{"formula": "KBaAs (potassium barium arsenide)", "sg": "P6₃/mmc, #194", "xc": "DFT-PBEsol", "bulk modulus B_0 [GPa]": 29}
{"formula": "NbMo4Pt2Cu", "sg": "P-4m2", "xc": "DFT-PBEsol", "bulk modulus B_0 [GPa]": 263}
{"formula": "ZnAl₂SnN₄ (zinc aluminum tin nitride)", "sg": "I4̄, #82", "xc": "PET-OMAD-S (machine-learned potential)", "bulk modulus B_0 [GPa]": 168}
{"formula": "Mg₂ZrO₄ (magnesium zirconium oxide)", "sg": "Pbam, #55", "xc": "PET-MAD-S 1.6 (machine-learned potential)", "bulk modulus B_0 [GPa]": 145}
{"formula": "TiSiC₂", "sg": "R3m, #160", "xc": "DFT-PBEsol", "bulk modulus B_0 [GPa]": 192}
{"formula": "ordered Ga₀.₆₂₅Al₀.₃₇₅Sb", "sg": "Amm2, #38", "xc": "PET-OMAD-S (machine-learned potential)", "bulk modulus B_0 [GPa]": 48}
{"formula": "intermetallic MgAuPd₂", "sg": "P4/mmm, #123", "xc": "hybrid DFT (HSE06)", "bulk modulus B_0 [GPa]": 132}
{"formula": "In2SnSb", "sg": "R3m", "xc": "MACE-MPA-0 (machine-learned potential)", "bulk modulus B_0 [GPa]": 32}
{"formula": "TiV2SiC4", "sg": "P3m1", "xc": "PET-OMAD-S (machine-learned potential)", "bulk modulus B_0 [GPa]": 194}
{"formula": "intermetallic Ni₅Pt₃Al₂", "sg": "Pm, #6", "xc": "PET-OMat-S (machine-learned potential)", "bulk modulus B_0 [GPa]": 196}
{"formula": "Pd2PtCu", "sg": "P4/mmm", "xc": "N12", "bulk modulus B_0 [GPa]": 188}
{"formula": "intermetallic RhPt₄Al₅", "sg": "P4/m, #83", "xc": "DFT-PBEsol", "bulk modulus B_0 [GPa]": 194}
{"formula": "WV₃N₄ (tungsten vanadium nitride)", "sg": "P3m1, #156", "xc": "hybrid DFT (HSE06)", "bulk modulus B_0 [GPa]": 285}
{"formula": "MnFe2Pd3", "sg": "P4/mmm", "xc": "DFT-PBEsol", "remark": "not the ground state", "bulk modulus B_0 [GPa]": 181}
{"formula": "Li2InAlSe4", "sg": "I-4", "xc": "MACE-MPA-0 (machine-learned potential)", "bulk modulus B_0 [GPa]": 33}
{"formula": "Ti₄PN₂S", "sg": "P6̄m2, #187", "xc": "MACE-MPA-0 (machine-learned potential)", "bulk modulus B_0 [GPa]": 193}
{"formula": "intermetallic Ta₆Ag₃Au", "sg": "Amm2, #38", "xc": "EAM (force field)", "remark": "doubtful: it relaxed to a cell whose proportions differ from the given one's by over 8%", "bulk modulus B_0 [GPa]": 144}
{"formula": "Cd₂Hg₂S₃Te", "sg": "Pm, #6", "xc": "DFT-PBEsol", "bulk modulus B_0 [GPa]": 54}
{"formula": "intermetallic MnMoAl", "sg": "P4/nmm, #129", "xc": "HSE12", "bulk modulus B_0 [GPa]": 183}
{"formula": "TiTaW2", "sg": "Pmmm", "xc": "EAM (force field)", "bulk modulus B_0 [GPa]": 209}
{"formula": "Ba2CaMgN8", "sg": "C2", "xc": "DFT-PBEsol", "bulk modulus B_0 [GPa]": 44}
{"formula": "MgSnS₃ (magnesium tin sulfide)", "sg": "Pnma, #62", "xc": "DFT-PBEsol", "bulk modulus B_0 [GPa]": 69}
{"formula": "Sr3AuN", "sg": "Pm-3m", "xc": "optB88-vdW", "bulk modulus B_0 [GPa]": 46}
{"formula": "CuScSe₂ (copper scandium selenide)", "sg": "I4̄2d, #122", "xc": "DFT-PBEsol", "bulk modulus B_0 [GPa]": 66}